Sr2NiIn2Sn4 (space group I4/mmm) by r²SCAN => Sn 5s orbital occupancy per atom 1.6, occupied Sn 5s band center relative to the Fermi level -7.16 eV, Sn 5p orbital occupancy per atom 2.8, occupied Sn 5p band center relative to the Fermi level -2.75 eV